Computed values

| Crystal | Space group | Functional | Result |
|---|---|---|---|
| monoclinic ZnAgPd3 | C2/m | r2SCAN | D(E) averaged from about 0.4 eV below to about 0.4 eV above EF 0.386 states/eV per atom |
| Pd10InHgSe2 | I4/mmm | PBEsol | D(E) averaged from about 0.4 eV below to about 0.4 eV above EF 0.362 states/eV per atom; energy of mixing ΔE_mix (reference states: Pd5InSe and Pd5HgSe, both in space group P4/mmm) -3.082 meV/atom |